Computed values

According to r2SCAN meta-GGA, orthorhombic BaGe2O5 (#64) has a volume of 12.3 Å³ per atom.